First-principles data

Calculations on perovskite (BaZrO<sub>3</sub>)_8 containing 2 substitutional Ca at Ba positions (one quasi-random realization, no residual stress) with r2SCAN+rVV10 (remark: not checked against measurements; the perovskite cell's tilts and polarity may come from its cation order) yield an E − 0.75 E(perovskite BaZrO<sub>3</sub>) − 0.25 E(perovskite CaZrO<sub>3</sub>) of 170.0 meV per formula unit.